crystal	symmetry	case	theory	remark	result
NaAg3Sb4Se7S	R3m	-	r²SCAN+D3(BJ)	doubtful: it includes the strain energy of another functional's geometry	energy of formation -0.34 eV/atom
scheelite-type CaZnF4	-	-	HSE06@PBE	-	calculated smallest direct gap 7.460 eV
Al2Si2O7	-	(001) film, about 9 Å thick (on the ordered crystal's own axes), with In for the outermost Al	PW91	-	electron affinity 2.79 eV
Cu2GaInO4	P-3m1	neutral Cu vacancy, 32-atom cell	GGA-PBEsol	-	mean outward shift of the defect site's first shell of neighbours 0.066 Å; largest shift of a host atom 0.115 Å